Simulation summary

formula, system, method, remark, "length of each of the 3 shortest Er–Ga contacts, counting neighbors of Er and of its unrelaxed position [Å]", "length of each of the 3 shortest Er–Sb contacts, counting neighbors of Er and of its unrelaxed position [Å]", length of the 4th to 6th shortest Er···Sb contacts among Sb atoms neighboring Er or its site before relaxation [Å], interatomic distance between Er and the 7th nearest of the antimony atoms neighboring it or its starting position [Å]
cubic gallium antimonide, "Er_Ga defect, neutral, Er relaxed off-center, resembling a vacancy-interstitial pair", DFT-PBEsol, "from a small supercell, whose images affect the defect strongly", 2.93, 2.94, 3.18, 4.63